Simulation summary

According to r2SCAN+SOC, a Hf substitutional on vanadium (Hf$_{\mathrm{V}}$) (site 1 of 2) in tetragonal tantalum niobium vanadium carbide Ta$_3$NbV$_2$C$_6$ [#99] (on 1 of 8 sublattice sites) (remark: doubtful: it includes the strain energy of another functional's geometry) has a ΔE$_{sub}$ of -1.27 eV. According to GGA-PBEsol, a (11$\bar{2}$0)-oriented surface of trigonal rubidium silver rhodium chloride Rb$_2$AgRhCl$_6$ [#164] (10.4 Å thick film) (remark: doubtful: this method may have relaxed the cell to another structure than the given one) has a calculated band gap E$_g$ of 1.13 eV. According to optB88-vdW, ZrVSe4 [P21] has a mean density of states in a window of roughly ±0.4 eV centred on E$_F$ of 0.384 states/eV per atom, a near-E$_F$ spin polarization of 68.16 % and a largest atomic spin magnetic moment of 1.239 Bohr magnetons. According to r²SCAN, hexagonal barium nickel germanide BaNi$_3$Ge$_2$ [#194] has a unit-cell edge length a of 4.035 Å and a unit cell dimension c of 15.08 Å. At the r²SCAN level, trigonal HfNbCSn [#164] shows a volume of 16.6 Å3/atom. According to GGA-PBEsol, an Al substitutional on Si (AlSi) in tetragonal niobium manganese silicide Nb$_2$MnSi$_2$ [#127] (on 1 of 12 sublattice sites) (remark: not the ground state) has a mean density of states in a window of roughly ±0.4 eV centred on E$_F$ of 0.560 states/eV per atom, a near-E$_F$ spin polarization of -6.81 %, a total spin magnetic moment of the cell of 14.42 Bohr magnetons and a largest atomic spin magnetic moment of 2.453 Bohr magnetons. At the DD-RSH-CAM level, a neutral N monovacancy (VN) (site 2 of 3) in tetragonal scandium aluminum nitride ScAl$_5$N$_6$ [#115] (48-atom supercell) (remark: doubtful) shows a total spin magnetic moment of the cell of 0.500 Bohr magnetons and a largest atomic spin magnetic moment of 0.033 Bohr magnetons. According to r2SCAN+SOC, neutral Ga on the In site (GaIn) in tetragonal magnesium indium gallium telluride MgInGaTe$_4$ [#82] (supercell size: 35 atoms, reference: pure elements) (remark: doubtful: it includes the strain energy of another functional's geometry) has a ΔE$_f$ of 0.18 eV. At the GGA-PBEsol level, a neutral V vacancy in V2AlN [P63/mmc] (32-atom cell) shows a mean density of states in a window of roughly ±0.4 eV centred on E$_F$ of 0.623 states/eV per atom. According to HSE12s, Ga2SSeTe [#8] has a calculated width of the largest electronic gap close to E$_F$ of 1.538 eV and a calculated energy separation between the highest filled and lowest empty states of 1.538 eV. According to LDA, a (001) film of ScTiSi (about 7 Å thick (on the ordered crystal's own axes), with Y for the outermost Sc) has a mean density of states in a window of roughly ±0.2 eV centred on E$_F$ of 0.767 states/eV per atom. According to r²SCAN, the (11-20) surface of PdNi2InSb [P3m1] (8.4 Å film) has a mean density of states in a window of roughly ±0.2 eV centred on E$_F$ of 0.575 states/eV per atom. According to SevenNet-l3i5 (machine-learned potential), rhombohedral indium gallium aluminum nitride In$_2$Ga$_3$Al$_3$N$_8$ [#160] has a formation energy of -0.31 eV/atom. At the LDA level, cubic Zr-Co-Ni-Zn compound ZrCoNiZn [#216] shows a mean density of states in a window of roughly ±0.4 eV centred on E$_F$ of 0.750 states/eV per atom. At the r2SCAN+rVV10 level, monoclinic AgYSTe [#4] (remark: doubtful: it includes the strain energy of another functional's geometry) shows a formation energy of -1.33 eV/atom. At the SevenNet-0 (machine-learned potential) level, cubic La-Sc-Al compound LaScAl$_4$ [#216] shows a formation energy of -0.49 eV/atom. According to MACE-MPA-0 (machine-learned potential), rhombohedral Zn-Al-Ga compound Zn$_3$Al$_4$Ga [#166] has a volume of 16.3 Å3/atom. According to HSE, a Mg substitutional on Be (MgBe) (site 1 of 3) in trigonal Zn$_3$Be$_3$SeTe$_5$ [#156] (on 1 of 9 sublattice sites) has a calculated width of the largest electronic gap close to E$_F$ of 1.968 eV and a calculated energy separation between the highest filled and lowest empty states of 1.968 eV. At the r²SCAN level, a (100)-oriented surface of orthorhombic cesium gallium phosphide CsGaP [#71] (7.7 Å thick film) shows an E$_{vac}$ − E$_{CBM}$ of 2.82 eV. According to GGA-PBEsol, a (100) film of Ti2Pd2In (about 11 Å thick (on the ordered crystal's own axes), with Pt for the outermost Pd) (remark: doubtful: the cells may be in different spin or electronic states, so their differences needn't come from the stated change) has a workfunction of 4.12 eV. According to r²SCAN, a neutral C monovacancy (VC) (site 3 of 3) in rhombohedral niobium titanium carbide Nb$_2$Ti$_3$C$_5$ [#166] (supercell size: 40 atoms, reference: pure elements) has a ΔE$_f$ of 1.01 eV. At the r²SCAN level, orthorhombic zirconium tantalum germanide Zr$_2$TaGe$_6$ [#21] shows a volume of 17.3 Å3/atom. At the MACE-MPA-0 (machine-learned potential) level, an O substitutional on N (ON) (next to 3 In and 3 Sc) in monoclinic scandium indium nitride ScInN$_2$ [#15] (on 1 of 16 sublattice sites) shows a ΔE$_{sub}$ of -2.98 eV. At the vdW-DF level, hexagonal scandium monoantimonide [#194] (remark: doubtful) shows a mean density of states in a window of roughly ±0.4 eV centred on E$_F$ of 0.222 states/eV per atom.